| Compound | Symmetry | System | Theory | Workfunction [eV] |
|---|---|---|---|---|
| Ir3Ni | #47 | (110) surface plane, d_slab = 4.4 Å | DFT (LDA) | 5.29 |